First-principles data

## SnIn2O5 (No. 2), spin-restricted
r2SCAN+rVV10 results
calculated band gap: 1.80 eV

## W2LaAs5 (No. 4)
r2SCAN+rVV10 results
calculated band gap: 0.00 eV

## RuIn2O6 (No. 19)
DFT (r2SCAN) results
calculated band gap: 0.00 eV

## NbIn2O5 (No. 7)
DFT (r2SCAN) results
calculated band gap: 1.53 eV

## ordered Cs0.5Rb0.5Cu2F6 (No. 4)
hybrid DFT (HSE06) results
calculated band gap: 1.25 eV

## VSbF8 (P1)
r2SCAN+rVV10 results
calculated band gap: 1.16 eV

## MgSr3As6O18I2 (No. 143)
hybrid DFT (HSE06) results
calculated band gap: 3.66 eV

## InMgF5 (No. 15)
DFT (r2SCAN) results
calculated band gap: 5.60 eV

## Co3La4IO14 (No. 1)
r2SCAN+U results
calculated band gap: 1.36 eV

## MnBiO2F (No. 9)
hybrid DFT (HSE06) results
calculated band gap: 3.10 eV

## Ni2ZrO5 (R-3m)
r2SCAN+U results
calculated band gap: 0.59 eV

## SnHgBaTe4 (No. 40)
r2SCAN+rVV10 results
calculated band gap: 0.80 eV

## Sc5Nb3Fe6Be9Al (R3m)
DFT (r2SCAN) results
calculated band gap: 0.00 eV

## CuAgY2O4 (No. 187)
r2SCAN+rVV10 results
calculated band gap: 2.38 eV

## SbS2F6 (No. 2)
hybrid DFT (HSE06) results
calculated band gap: 3.26 eV

## Sn2ZrO4 (No. 123)
hybrid DFT (HSE06) results
calculated band gap: 2.66 eV